Simulation summary

α-cristobalite SiO2(101) surface with 4.9 single silanol groups/nm², reaction OH* + AcOH → OAc* + H2O (surface group's replacement), calculated in a cell of 1.63 square nanometers / transition-state theory on r2SCAN+rVV10 (remark: not checked against measurements) / log10 of the rate constant of crossing the barrier in s⁻¹ (from the adsorbed state, 400 °C): 3.4
a-Si3N4 surface at coverages of 4.3 nm⁻² for NH2 and 4.3 nm⁻² for NH, etch step (*N)2SiF2 + HF(g) + HF(g) → (*N)SiF3 + *NH + HF(g) (HF breaking the Si-N back bond, with a second HF as the proton's relay; once the site has reacted with 1 HF), fourfold-coordinated Si, initially 1.59/1.61 Å from its F neighbors and 1.73/1.75 Å from its N neighbors, 1.73 Å bond dissociates, 1.16 nm² simulation cell / transition-state theory on HSE06-D3(BJ)//r2SCAN+rVV10 with a ωB97M-V cluster correction (remark: r2SCAN+rVV10 missed its lab check on barriers; a higher saddle may lie on the way; a proton is already shared or passed in the adsorbed state; its edge-sharing tetrahedra may be unusually reactive; one patch of a glass that a learned potential made; one site of one small amorphous model; the surface is metastable, as it has a lower form) / log10 of the rate constant of crossing the barrier in s⁻¹ (from the adsorbed state, 25 °C): -14.1 / log10 of the rate constant of crossing the barrier in s⁻¹ (from the adsorbed state, 250 °C): -2.6 / log10 of the rate constant of crossing the barrier in s⁻¹ (from the adsorbed state, 600 °C): 3.4
Ge/Si(001)-2×1 with its top layer made of Ge and nothing else adsorbed, reaction Ga(C2H5)2* → GaC2H5* + H* + C2H4(g) (β-hydride elimination; the group's β H atom goes to a surface Ge atom that is three or more bonds from its site) at the two atoms of one dimer (Ge-Ga(C2H5)2 and Ge-H), calculated in a cell of 2.36 square nanometers / transition-state theory on HSE06-D3(BJ)//r2SCAN+rVV10 (remark: not checked against measurements; the surface rearranged as it relaxed) / log10 of the rate constant of crossing the barrier in s⁻¹ (400 °C): 5.6 / log10 of the rate constant of crossing the barrier in s⁻¹ (600 °C): 7.2 / log10 of the rate constant of crossing the barrier in s⁻¹ (800 °C): 8.2 / log10 of the rate constant of crossing the barrier in s⁻¹ (1000 °C): 8.9